First-principles data

Formula & Symmetry & Case & Functional & Remark & Result \\
\hline
reaction cyclo[C(CH2CH3)CH2CH2CHCH]* → EtCpH* + H* on Co(0001) & - & EtCpH: 1-ethylcyclopentadiene & optB88-vdW//rev-vdW-DF2 & the same calculation in rev-vdW-DF2 missed its lab check & activation energy from the adsorbed reactant 0.38 eV \\
abstraction reaction ZnCl$_2$ + SiH$_3$ → ZnCl + SiH$_3$Cl in the gas phase & - & - & transition-state theory with Eckart tunneling on PW6B95-D3(BJ)//ωB97X-D3(BJ) & - & base-10 logarithm of the limiting high-pressure rate constant k$_∞$ in cm³ molecule⁻¹ s⁻¹ at 100 °C -12.4; base-10 logarithm of the limiting high-pressure rate constant k$_∞$ in cm³ molecule⁻¹ s⁻¹ at 200 °C -12.3; base-10 logarithm of the limiting high-pressure rate constant k$_∞$ in cm³ molecule⁻¹ s⁻¹ at 300 °C -12.3; base-10 logarithm of the limiting high-pressure rate constant k$_∞$ in cm³ molecule⁻¹ s⁻¹ at 400 °C -12.2 \\
sapphire (Al$_2$O$_3$) & - & native O interstitial neighboring a substitutional C impurity at the Al site, charge 0, spin 1/2, about C1 symmetry, nucleus: Al with 6 O at 1.82 to 2.05 Å, 1.82 Å from the atom with the most spin & r²SCAN on HSE06 geometries & this charge is never the stable one & ²⁷Al C$_Q$ -3.59 MHz; spin density integrated over the atom's Voronoi cell -0.003 electrons \\
a parallel bilayer of MoSe2 in AbA BcB stacking & - & under a vertical pressure of 4 GPa, sites lettered from the bottom, anions in capitals & r²SCAN+rVV10 & not checked against measurements & vertical separation between the closest atomic planes of neighboring layers 2.894 Å; change in electrostatic potential from the bottom vacuum to the top vacuum -94.2 mV; rigid-layer shear mode frequency 26.0 cm^-1; LB mode frequency (rigid-layer approximation) 46.3 cm^-1; energy separation of the two uppermost valence bands at the K point 106 meV; interlayer electrostatic potential difference (top minus bottom, averaged over each layer's atoms) -89.8 mV \\
Lu$_2$Ni$_{12}$P$_7$ & P$\bar{6}$, #174 & r2SCAN structure & PBEsol + Boltzmann transport with a constant mean free path & the same calculation in r2SCAN missed its lab check; so anisotropic that a polycrystal's value can lie far from the mean & n$_H$(295 K) from the magnitude of the mean Hall coefficient 3.51 ×10²² cm⁻³; Hall mobility per nm of mean free path at 295 K 0.618 cm² V⁻¹ s⁻¹ \\
InGaZnO4 & P2/m & Si on Ga's site next to Zn on Ga's site, with its cations ordered, in its lowest form at each charge & DD-r²SCAN & not checked against measurements & (0/+) donor level above the valence band 0.89 eV; pressure coefficient of the energy separation from the VBM up to the (+1/0) level -20 meV/GPa; shift per unit pressure of the (+1/0) trap depth measured from the conduction band edge, E$_C$ − E$_T$ 43 meV/GPa \\
gas-phase dissociation RuCp2⁺ → RuCp + Cp⁺ & - & - & ωB97M-V//ωB97X-D3(BJ) & not checked against measurements & energy of dissociation at 0 K 7.03 eV \\
the aqueous conversion of [Sr(OH)(H2O)7]⁺ (distorted square antiprismatic, singlet) to [Sr(OH)(H2O)6]⁺ (pentagonal bipyramidal, singlet) & - & balanced by liquid water & ωB97M-V/SMD//B3LYP-D4 with no outer waters & not checked against measurements & standard ΔG at 25 °C 3.5 kJ mol⁻¹ \\